Simulation summary

Calculations on Sc5Co4Pd (110) (P4/mmm, #123) (6.5 Å thick layer) with HSE06 hybrid DFT (remark: doubtful: it includes the strain energy of another functional's geometry) yield a surface energy of 1.9 J/m². With DFT (PBEsol), we obtain for NaLiMnIBr3 (P1, #1) a magnetic moment of 0.7 μB per atom. Calculations on the H_{O} defect in double perovskite Sr2AlTaO6 (Fm-3m, #225) (1-in-24 replacement) with r2SCAN meta-GGA yield a net spin moment of the cell of 1 μB and a largest spin moment on one atom of 0.530 μB. Calculations on Ta3VO10 (P1, #1) with r2SCAN meta-GGA yield a hole mass (harmonic mean over directions) of 3.908 m_e and an energy of mixing from Ta2O5 and V2O5 in the C2/c structure of 17.72 meV/atom.